Q: What does GGA-PBEsol give for orthorhombic Nb2CN [Amm2]?
A: The D(E) averaged from about 0.4 eV below to about 0.4 eV above EF is 0.414 states/eV per atom.

Task: estimate the PET-OMAD-S (machine-learned potential) result for PbCdS2 [Cm].
Answer: average volume per atom 22.6 Å³/atom

Task: estimate the PBE+D3(BJ) result for trigonal Ga2Tl2SSe3 [P3m1] (at 0.5 GPa).
Answer: lattice parameter a 3.899 Å, length of lattice vector c 15.90 Å, calculated density 6.484 g cm⁻³, ⟨dNN⟩ 2.567 Å, shortest Ga–neighbor distance in the first coordination shell 2.514 Å and longest Ga–X distance (X = first-shell neighbor) 2.626 Å

Measurements on AlN (P63mc) find a band gap of 6.1 eV (direct).
Q: What does HSE06@PBE give for rock-salt aluminum nitride?
A: The calculated bandgap is 5.81 eV.